Formula	Space group	System	Functional	V/N [Å^3/atom]
Sn2C3Si3	Cm, No. 8	+1.5% [001] uniaxial strain	DFT (LDA)	14.8
Sn3GeO8	P2, No. 3	-	DFT-PBEsol	11.3